an adlayer of CH3C on Al-terminated Al3Ti(110), 1.4 nm² cell
functional: rev-vdW-DF2
work function Φ at 0.7 nm⁻²: 4.21 eV
mean atoms-in-molecules (Bader) net charge per adsorbate at 0.7 per square nanometre: -1.74 e
work function Φ at 2.9 nm⁻²: 4.08 eV
mean atoms-in-molecules (Bader) net charge per adsorbate at 2.9 per square nanometre: -1.78 e
work function Φ at 4.3 nm⁻²: 4.02 eV
mean atoms-in-molecules (Bader) net charge per adsorbate at 4.3 per square nanometre: -1.79 e

CO on W(110), lateral cell area: 1.14 nm²
functional: rev-vdW-DF2
work function Φ at 0.9 nm⁻²: 5.18 eV
mean atoms-in-molecules (Bader) net charge per adsorbate at 0.9 per square nanometre: -1.06 e
work function Φ at 3.5 nm⁻²: 5.58 eV
mean atoms-in-molecules (Bader) net charge per adsorbate at 3.5 per square nanometre: -1.09 e
work function Φ at 5.3 nm⁻²: 5.96 eV
mean atoms-in-molecules (Bader) net charge per adsorbate at 5.3 per square nanometre: -0.72 e

coherently strained Zr film on bare TaC(100), 2 ML
functional: r2SCAN+rVV10
work function, φ: 4.06 eV
closest film–substrate contact to C, first film layer: 2.32 Å
layer-resolved Hirshfeld spin moment per atom of the top layer, absolute value: 0.62 Bohr magnetons
surface d-band center vs. EF, top layer: 1.52 eV

ruthenium (0001) substrate carrying an adsorbed layer of atomic zinc, lateral cell area: 1.02 nm²
functional: rev-vdW-DF2
remark: lies above a mixture of thinner and denser layers in rev-vdW-DF2
work function Φ at 9.8 nm⁻²: 4.46 eV
mean atoms-in-molecules (Bader) net charge per adsorbate at 9.8 per square nanometre: 0.11 e
work function Φ at 11.8 nm⁻²: 4.62 eV
mean atoms-in-molecules (Bader) net charge per adsorbate at 11.8 per square nanometre: 0.09 e
work function Φ at 13.8 nm⁻²: 4.68 eV
mean atoms-in-molecules (Bader) net charge per adsorbate at 13.8 per square nanometre: 0.09 e

SiF on Ir(111), lateral cell area: 1.03 nm²
functional: rev-vdW-DF2
work function Φ at 1.0 nm⁻²: 5.81 eV
mean atoms-in-molecules (Bader) net charge per adsorbate at 1.0 per square nanometre: 1.09 e
work function Φ at 3.9 nm⁻²: 5.80 eV
mean atoms-in-molecules (Bader) net charge per adsorbate at 3.9 per square nanometre: 1.14 e
work function Φ at 5.8 nm⁻²: 5.74 eV
mean atoms-in-molecules (Bader) net charge per adsorbate at 5.8 per square nanometre: 1.15 e

Al3Sc [Pm-3m, no. 221], free-standing (111) nanofilm (thickness 4.95 nm), number of atomic layers N = 21
functional: RPBE on rescaled r2SCAN geometries
remark: this method missed its lab check on elements' work functions
electron work function: 4.21 eV

Mo [Im-3m, no. 229], free-standing (110) nanofilm (thickness 1.78 nm), 8-atomic-layer slab, ordered N adsorption on the top side at a coverage of 7.1 × 10¹⁴ atoms/cm²
functional: RPBE on rescaled r2SCAN geometries
remark: this method missed its lab check on elements' work functions
electron work function W, mean of the top and bottom sides: 4.87 eV

Pt on Nb(110) in pseudomorphic registry, 2 ML
functional: r2SCAN+rVV10
work function, φ: 5.81 eV
closest film–substrate contact to Nb, first film layer: 2.66 Å
Bader partial charge per atom in the first layer: -0.47 e
layer-resolved Hirshfeld spin moment per atom of the top layer, absolute value: 0.00 Bohr magnetons
surface d-band center vs. EF, top layer: -1.86 eV